When N_O in low-density a-InGaZnO4 (4.75 g/cm³) (charge +1, as N bonded to an O, with O bonded to Zn at 2.01 Å, In at 2.29 Å, Zn at 2.48 Å, and N bonded to Zn at 1.94 Å, In at 2.16 Å, In at 2.40 Å) is calculated with r²SCAN (remark: a learned potential made the glass), the O-N bond length is 1.536 Å, the wavenumber of the highest harmonic normal mode of the defect in a frozen host is 716 cm⁻¹, the Bader charge on that O atom is -0.88 e and the Bader charge on that N atom is -0.84 e.